According to DFT (PBEsol), tetragonal PbThTe in I4/mmm has a D_calc of 10.62 g/cm³ and a DOS at the Fermi level of 0.30 per eV per atom.
According to r2SCAN meta-GGA, monoclinic Li2(BF4)F in C2/m has a D_calc of 2.27 g/cm³, a decomposition energy ΔE_d (compound minus competing phases) of 12 meV/atom and a cohesive energy (E_coh) of 4.88 eV/atom.